Computed values

HISS + transition-state theory with r2SCAN prefactors run on interstitial H in amorphous In2O3 (in cells of 150 atoms), 150-atom sample no. 4 (remark: a learned potential made the glass; the activation energy is too high, to judge by measurements on In-Ga-Zn oxides) finished: diffusion activation energy of the defect (charge state +1, 100–400 °C) = 1.41 eV, base-10 logarithm of the diffusivity prefactor D_0 in cm²/s in the +1 charge state, 100–400 °C = -0.5
DD-PBE0 + transition-state theory with r2SCAN prefactors run on H_i defect in amorphous In-Sn-Zn oxide, cation ratio In:Sn:Zn = 1:1:1, N = 150 atoms, sample 6 (remark: a learned potential made the glass; the activation energy is too high, to judge by measurements on In-Ga-Zn oxides) finished: diffusion activation energy of the defect (charge state +1, 100–400 °C) = 1.40 eV, base-10 logarithm of the diffusivity prefactor D_0 in cm²/s in the +1 charge state, 100–400 °C = -1.1
HSE06 + transition-state theory with r2SCAN prefactors run on hydrogen interstitial (H_i) in amorphous In-Zn oxide with In:Zn = 1:2, N = 156 atoms, sample 7 (remark: a learned potential made the glass; the activation energy is too high, to judge by measurements; corrected for the glass's own relaxation) finished: diffusion activation energy of the defect (charge state +1, 100–400 °C) = 1.03 eV, base-10 logarithm of the diffusivity prefactor D_0 in cm²/s in the +1 charge state, 100–400 °C = -1.5
r2SCAN + transition-state theory run on H_i defect in amorphous In-W-Zn oxide, cation ratio In:W:Zn = 3:1:2, N = 155 atoms, sample 6 (remark: a learned potential made the glass; the activation energy is too high, to judge by measurements on In-Ga-Zn oxides) finished: diffusion activation energy of the defect (charge state +1, 100–400 °C) = 1.21 eV, base-10 logarithm of the diffusivity prefactor D_0 in cm²/s in the +1 charge state, 100–400 °C = -1.5